DFT results

When As_O (next to 1 Mg and 3 Nb) in Mg3Nb6O11 (No. 164) (1 in 22) is calculated with MS0, the theoretical gap between filled and empty levels is 0.000 eV.
When a (11-20)-oriented Co4Pd2Ni surface (No. 160) (6.4 Å film) is calculated with DFT (LDA), the theoretical band gap is 0.00 eV.